| Crystal | Functional | Remark | Activation barrier from the adsorbed reactant [eV] |
|---|---|---|---|
| BH$_2$F(ads) → BH$_2$(ads) + F(ads) on the Ru(0001) surface | r2SCAN+rVV10//rev-vdW-DF2 | the same calculation in rev-vdW-DF2 missed its lab check; a bond is so stretched that an adsorbate may be little more than its pieces | 1.38 |